{"compound": "gas-phase reaction TeH(NEtMe) → Te + HNEtMe", "method": "transition-state theory on CCSD(T)//PBE0-D3(BJ)", "remark": "not checked against measurements; the products need a change of spin", "common logarithm of the unimolecular rate coefficient in the high-pressure limit (s⁻¹), 200 °C": -1.6, "common logarithm of the unimolecular rate coefficient in the high-pressure limit (s⁻¹), 300 °C": 0.9, "common logarithm of the unimolecular rate coefficient in the high-pressure limit (s⁻¹), 400 °C": 2.7}
{"compound": "gas-phase ion-pair formation e⁻ + RhCp(CO) → Rh(CO)⁺ + Cp⁻ + e⁻", "method": "B2GP-PLYP-D3(BJ)//ωB97X-D3(BJ)", "remark": "not checked against measurements; a ground state's spin is unsure", "reaction threshold energy from thermochemistry at 0 K [eV]": 9.31}
{"compound": "platinum dialuminide (PtAl2)", "space_group": "Fm-3m", "system": "C_{Pt} center", "method": "r2SCAN + defect scattering theory", "remark": "not checked against measurements", "specific residual resistivity (dilute limit) [μΩ cm per at.%]": 13.0}
{"compound": "the reaction Hf(NH2)Cl4* + H* → Hf(NH2)Cl3* + HCl* on Hf/N-terminated HfN(100)", "method": "rev-vdW-DF2", "remark": "this method missed its lab check; the program warned about an electronic state; close to its periodic image, so may depend on the cell's size; freeing the products takes more than this barrier; only an estimate, as no saddle converged; a reactant or product has no intact minimum", "activation barrier with respect to the separately adsorbed reactants [eV]": 2.04}
{"compound": "bare Cu(111)", "system": "tetrakis(dimethylamido)hafnium adsorbed on a full inhibitor layer of 3-hexyne (bound by hexyne → C6H9* + ½ H2; 2.7 per nm²), 1.48 nm² cell", "method": "rev-vdW-DF2//r2SCAN+rVV10", "remark": "not checked against measurements", "energy of molecular adsorption, with negative values meaning bound [eV]": -0.56}
{"compound": "clean (0001) surface of ruthenium", "system": "surface Ru atom (bonded to 9 Ru, and to Cl and Al of the adsorbate; level with the adsorbate-free surface's top heavy atom) beside reacted AlCl3 (split into AlCl2 (on Ru) and Cl (on Ru)), 0.99 nm⁻² coverage", "method": "RPBE ΔSCF on r2SCAN+rVV10 geometries", "remark": "its lab check passed, but had no case like this; other products may be lower", "ruthenium 3d5/2 electron binding energy below the Fermi level after calibration against a single experimental peak [eV]": 279.80, "Ru 3d5/2 chemical shift referenced to the substrate's own Ru 3d5/2 line [eV]": -0.19}
{"compound": "pair of neutral Nb and Sb atoms in vacuum", "system": "lowest electronic state identified", "method": "scalar-relativistic r2SCAN", "E_HOMO at R = 0.35 Å [eV]": -4.33, "E_HOMO at R = 0.4 Å [eV]": -3.95, "E_HOMO at R = 0.45 Å [eV]": -3.87, "E_HOMO at R = 0.5 Å [eV]": -4.56, "E_HOMO at R = 0.6 Å [eV]": -4.73, "E_HOMO at R = 0.7 Å [eV]": -4.59}
{"compound": "the reaction Ta(N(CH3)2)2(NH2)* + H* → Ta(N(CH3)2)(NH2)* + HN(CH3)2* on N-terminated ε-TaN(10-11)", "method": "harmonic transition-state theory on rev-vdW-DF2", "remark": "this method missed its lab check on barriers; the saddle is only one stage's, and another may be higher; DFT didn't follow the whole path", "log₁₀(k1/s⁻¹), forward step, per site with θ = 1 for each adsorbed reactant, T = 200 °C": -12.6, "log₁₀(k1/s⁻¹), forward step, per site with θ = 1 for each adsorbed reactant, T = 300 °C": -8.0, "log₁₀(k1/s⁻¹), forward step, per site with θ = 1 for each adsorbed reactant, T = 400 °C": -4.7, "log10 of the reverse reaction rate per site in s⁻¹ at unit coverages and 300 °C": -2.2}
{"compound": "(10-14) NiCl2 surface", "system": "top Ni atom (originally bonded to 5 Cl) carrying 2 H (the surface has 2 Cl fewer), in-plane supercell area: 1.44 nm2", "method": "r2SCAN+rVV10", "remark": "includes a rearrangement of the surface", "q_Bader(Ni) [e]": 0.55, "summed ligand Bader charge [e]": -0.37, "outward shift of the Ni atom [angstrom]": -0.35, "minimum Ni-surface bond length [angstrom]": 2.20, "number of surface bonds retained by the Ni atom": 2}
{"compound": "AlH3 on Ir(111)", "method": "r2SCAN+rVV10//rev-vdW-DF2", "remark": "the same calculation in rev-vdW-DF2 missed its lab check on binding energies; a bond is so stretched that an adsorbate may be little more than its pieces", "G_ads (harmonic), 10 Pa, 200 °C [eV]": -3.62, "G_ads (harmonic), 10 Pa, 300 °C [eV]": -3.38, "G_ads (harmonic), 10 Pa, 400 °C [eV]": -3.14}
{"compound": "Si(100)-(2×1), with one OH and one H on each dimer, and every OH on the same side of the row", "system": "MoO2Cl2 adsorbed, 1.18 nm² cell", "method": "optB88-vdW//r2SCAN+rVV10", "remark": "not checked against measurements", "energy of molecular adsorption, with negative values meaning bound [eV]": -0.98}
{"compound": "PMe3 adsorbed on α-cristobalite SiO2(101) with 4.9 single silanols per nm²", "system": "undissociated, 0.61 molecules/nm²", "method": "HSE06-D3//r2SCAN+rVV10", "remark": "the same calculation in r2SCAN+rVV10 missed its lab check", "binding energy to the surface (negative if bound) [eV]": -0.78}
{"compound": "elemental tantalum (Ta)", "space_group": "Im-3m", "system": "Si substituting for Ta at the unstable stacking fault for 1/2[1-11] slip on (110)", "method": "RPBE on r2SCAN geometries", "remark": "not checked against measurements", "E_seg at the site nearest the fault plane, negative for binding [eV]": -0.361}
{"compound": "amorphous In-Ga-Zn oxide (In:Ga:Zn = 4:2:3)", "system": "O atom (neighbours In at 2.06 Å (which has 5 O), In at 2.17 Å (6 O), Zn at 2.17 Å (5 O), In at 2.18 Å (6 O)), defect-free, quenched sample 6", "method": "r2SCAN", "remark": "not checked against measurements; a learned potential made the glass", "O 1s binding energy shift without final-state effects, relative to the O average in the defect-free film [eV]": 0.03}
{"compound": "clean Al(110) surface after uptake of 2.2 F atoms/nm²", "system": "reaction HF(g) → F(surface) + 1/2 H2(g), in-plane supercell area: 0.90 nm2", "method": "rev-vdW-DF2//r2SCAN+rVV10", "remark": "r2SCAN+rVV10 missed its lab check", "integral reaction energy at this coverage, averaged from zero coverage [eV]": -1.61}
{"compound": "a free-standing (11-20) film of 10 cation layers cut from wurtzite (P63mc) AlN", "system": "with 1 NH3 taken up on each face per 27 Å² cell", "method": "r2SCAN+rVV10", "remark": "not checked against measurements", "surface energy per unit area (mean of both faces, relative to the crystal and free NH3 at 0 K) [J m-2]": 1.48, "formation energy from bulk wurtzite (P63mc) and free NH3 molecules at 0 K [meV per cation]": 245.7, "energy of adsorption on the initially bare film, per NH3 (negative when energetically favoured) [eV]": -2.113}
{"compound": "low-density non-crystalline InGaZnO4 (mass density 5.53 g/cm³)", "system": "O atom (neighbours Zn at 1.88 Å (which has 3 O), Ga at 1.89 Å (4 O), Zn at 2.07 Å (4 O), Zn at 2.09 Å (4 O); 2.21 Å from the defect) at an O vacancy (charge +2; the missing O was bonded to 2 Ga and 3 Zn; nearest metals Zn at 2.1 Å, Ga at 2.2 Å, Zn at 2.4 Å, Zn at 2.4 Å and Ga at 2.8 Å)", "method": "HSE06 on r2SCAN geometries", "remark": "such values missed their lab check; a learned potential made the glass; includes a lasting rearrangement of the glass", "¹⁷O quadrupole coupling constant (C_Q) [MHz]": 1.91, "quadrupole asymmetry parameter η": 0.83}
{"compound": "gaseous MoO2(NH2)⁻", "system": "singlet, anion of: amidodioxomolybdenum", "method": "B2GP-PLYP-D3(BJ)//ωB97X-D3(BJ)", "electronic energy of the triplet state with respect to the singlet state [eV]": 0.35}
{"compound": "rhombohedral Sb2Te3", "space_group": "R-3m", "system": "Al on Sb's site", "method": "HSE06", "remark": "a further charge may be stable; this method missed its lab check", "only stable charge state q [e]": 0.00}
{"compound": "wz-Al0.67Sc0.33N:Mg,Ti with 8.33% Mg and 8.33% Ti as percentages of all cation sites", "system": "unstressed, one Al24Sc16Ti4Mg4N48 SQS, uniform polarity inversion across the flat-layer hexagonal state", "method": "r2SCAN+rVV10", "remark": "this method missed its lab check; real films switch at far lower fields", "intrinsic coercive field for forward switching, from the steepest slope of the energy path [MV/cm]": 4.9, "intrinsic coercive field from the maximum slope of the switching path, backward [MV/cm]": 4.0}
{"compound": "platinum (Pt)", "space_group": "Fm-3m", "system": "B interstitial at the (111) CTB", "method": "r2SCAN", "remark": "not checked against measurements", "segregation energy for the most stable site in the planar fault, with negative values meaning binding [eV]": -0.137}
{"compound": "single Al atom adsorbed on the pristine β-Si3N4(0001) surface", "system": "unreacted with the surface", "method": "HSE06+D3(BJ)//r2SCAN+rVV10", "remark": "the same calculation in r2SCAN+rVV10 missed its lab check; the program warned about an electronic state; the surface is metastable, as it has a lower form", "Eb = E_slab + E_atom − E_slab+atom [eV]": 5.10}
{"compound": "amorphous Ga2O3", "system": "O atom (bonded to 3 Ga at 1.86 to 1.92 Å), defect-free, quenched sample 4", "method": "LAK on r2SCAN geometries", "remark": "such values missed their lab check; a learned potential made the glass", "¹⁷O quadrupole coupling constant (C_Q) [MHz]": 5.93}
{"compound": "gas-phase dissociative electron attachment e⁻ + SiMe3Cl → SiMe3⁻ + Cl", "method": "PBE0-D3(BJ)//ωB97X-D3(BJ)", "remark": "not checked against measurements", "reaction threshold energy from thermochemistry at 0 K [eV]": 4.23}